[PBEsol on rescaled r²SCAN geometries] NbAs [I4_1md], freestanding 0.68-nm-thick (112)-oriented thin film, asymmetric slab of 6 atomic layers, ordered N adlayer (3.2 atoms/nm²) on the Nb-terminated top surface (remark: functionals differ widely on its moments): max. site magnetic moment = 0.00 Bohr magnetons